1. TiTa2Ru5Al2 (P4/mmm), iron replacing ruthenium (next to 8 Al), 20% Fe: DFT-r2SCAN a 3.072 Å, lattice parameter c 15.10 Å, mean dopant-site bond length (CN = 8) 2.532 Å, lattice volume change on a per-atom basis -2.093 %